First-principles data

Q: What does DFT (r2SCAN) give for the Sr_Hf-Ca_Hf associate in monoclinic HfO₂ in P2₁/c (remark: the host may rearrange around Ca_Hf–Sr_Hf(0); the host may rearrange around Ca_Hf–Sr_Hf(-1))?
A: The E(0/−) - E_VBM is 0.19 eV.

Q: What does hybrid DFT (HSE06) give for the v_O-C_O associate in monoclinic Ga₂O₃ (remark: the host may rearrange around C_O–v_O(+4))?
A: The E(4+/2+) - E_VBM is 1.69 eV and the E_CBM - E(4+/2+) is 2.50 eV.

Task: estimate the r2SCAN with HSE06 band edges result for a Fe_Hf center in ordered Hf₀.₇₅Zr₀.₂₅O₂ in P1 (site at 0.53 0.5 0.94, multiplicity 1, Wyckoff letter a).
Answer: E(+/0) - E_VBM 1.16 eV, E_CBM - E(+/0) 4.62 eV, E(0/−) - E_VBM 1.36 eV, E_CBM - E(0/−) 4.42 eV, E(−/2−) - E_VBM 3.56 eV and E_CBM - E(−/2−) 2.22 eV

Task: estimate the r2SCAN with HSE06 band edges result for an Arᵢ center in tetragonal ZrO₂ (remark: further charges may be stable).
Answer: E(4+/2+) - E_VBM 1.59 eV, E_CBM - E(4+/2+) 4.12 eV, E(2+/0) - E_VBM 2.11 eV, E_CBM - E(2+/0) 3.60 eV, E(0/−) - E_VBM 5.16 eV and E_CBM - E(0/−) 0.55 eV

Task: estimate the DFT (r2SCAN) result for Ta on Hf's site next to a vacancy of Zr in HfZrO4 in Pc (an ordered alloy) (remark: Ta_Hf–v_Zr can rearrange into a lower defect).
Answer: E(−/3−) - E_VBM 0.96 eV and E(3−/4−) - E_VBM 4.48 eV

Task: estimate the hybrid DFT (HSE06) result for a Hᵢ center in ordered CuIn₀.₅Al₀.₅Se₂ in I4̄2m.
Answer: E(+/−) - E_VBM 0.88 eV and E_CBM - E(+/−) 0.30 eV

Task: estimate the DD-RSH-CAM result for a Taᵢ center in AlTaO₄ in C2/m.
Answer: E(2+/+) - E_VBM 5.17 eV, E_CBM - E(2+/+) 2.30 eV, E(+/0) - E_VBM 5.77 eV, E_CBM - E(+/0) 1.70 eV, E(0/−) - E_VBM 6.12 eV and E_CBM - E(0/−) 1.34 eV

Task: estimate the DD-RSH-CAM result for a Sr_Rb center in B1 RbH.
Answer: E(+/0) - E_VBM 5.61 eV and E_CBM - E(+/0) 0.13 eV

Task: estimate the hybrid DFT (HSE06) result for a Sc_Mg center in MgS in R3m (site at 0 0 0.22, multiplicity 3, Wyckoff letter a) (remark: further charges may be stable).
Answer: E(+/0) - E_VBM 3.78 eV and E_CBM - E(+/0) 0.75 eV